Computed values

## MnCoNi₂ [I4/mmm], (100) face, slab thickness = 5.2 Å
HSE06 hybrid DFT results
average DOS within approximately ±0.2 eV of the Fermi level: 0.310 states/eV per atom
spin polarization ratio near the Fermi energy: -22.17 %
maximum spin magnetic moment on a single atom: 4.165 μB

## Ba₄Sr₃Ca₂ [C2/m], (110) face, slab thickness = 12.5 Å
r2SCAN+SOC results
remark: doubtful
average DOS within approximately ±0.2 eV of the Fermi level: 1.364 states/eV per atom

## copper diselenide [P6₃/mmc], (10-10) face, slab thickness = 9.8 Å
HSE06 hybrid DFT results
average DOS within approximately ±0.2 eV of the Fermi level: 0.433 states/eV per atom

## RhAuSn₂ [P-3m1], (10-10) face, slab thickness = 10.8 Å
vdW-DF3-opt2 results
average DOS within approximately ±0.2 eV of the Fermi level: 0.501 states/eV per atom

## TiNb₂Mo₃ [Amm2], (010) face, slab thickness = 4.6 Å
r2SCAN meta-GGA results
average DOS within approximately ±0.2 eV of the Fermi level: 1.245 states/eV per atom

## TiNbVIr [F-43m], (110) face, slab thickness = 6.5 Å
r2SCAN meta-GGA results
average DOS within approximately ±0.2 eV of the Fermi level: 1.009 states/eV per atom

## WB2 [R-3m], (11-20) surface, 9.0 Å film
GGA-PBEsol results
average DOS within approximately ±0.2 eV of the Fermi level: 0.391 states/eV per atom

## Sc₂RhPd [P4/mmm], (110) face, slab thickness = 6.8 Å
HSE06 hybrid DFT results
remark: doubtful
average DOS within approximately ±0.2 eV of the Fermi level: 0.436 states/eV per atom